Computed values

HfPtSe4 (space group P2/m, #10), -0.5% equibiaxial strain in (100) by r2SCAN+D3(BJ) → V/N 23 Å³ per atom
NbMo5N6 (space group C2/m, #12), uniaxial strain ε = +3% along [001] by PBEsol → V/N 10 Å³ per atom